Relaxed structures from a DFT study of Sn on Al's site in InAl3P4 (P-43m)

They can include metastable forms and reference structures, such as a clean host or a free molecule. Learned potentials proposed many of the starting structures, and made any amorphous part.

A periodic cell (Al17In6P24Sn, charge -1), relaxed in DD-RSH-CAM:
48
Lattice="-5.5794 -5.5794 5.5794 -5.5794 5.5794 5.5794 -5.5794 0 -11.1589" pbc="T T T"
P -7.048 -1.475 -9.671
Al -8.369 -0.018 -8.331
P -6.997 1.471 -7.09
P -9.691 -1.483 -6.966
Al -8.289 -2.837 -5.584
In -5.564 0.006 -5.62
Al -8.354 2.749 -5.625
P -9.42 -4.425 -4.277
P -7.016 -1.452 -4.121
P -9.696 1.418 -4.147
Sn -11.007 -2.646 -3.108
Al -8.353 -0.005 -2.779
Al -2.746 -0.013 -2.758
Al -5.542 2.707 -2.833
Al -11.113 2.779 -2.817
P -7.01 -4.145 -1.452
P -4.123 -1.453 -1.452
P -7.016 1.448 -1.462
P -12.577 1.455 -1.512
P -9.67 4.098 -1.459
P -9.571 -1.398 -1.305
Al -8.305 -2.817 0.049
In -11.184 -0.002 0.012
In -5.595 -0.022 0.012
Al -8.358 2.768 0.001
P -12.548 -1.582 1.423
P -7.024 4.125 1.442
P -9.646 -4.187 1.451
P -7.05 -1.426 1.519
P -4.133 1.417 1.471
P -9.716 1.468 1.458
Al -13.815 -0.125 2.789
Al -8.392 0.033 2.807
Al -11.154 2.786 2.797
Al -5.592 2.772 2.761
Al -5.626 -2.726 2.86
P -9.75 -1.47 4.058
P -7.049 1.487 4.123
P -4.14 4.072 4.093
P -7.038 -4.112 4.186
Al -8.482 -2.779 5.552
In -11.113 0.002 5.592
In -5.642 -0.023 5.586
Al -8.386 2.8 5.596
In -5.58 5.499 5.568
P -7.414 -1.236 6.895
P -9.791 1.564 7.068
Al -8.506 0.09 8.39
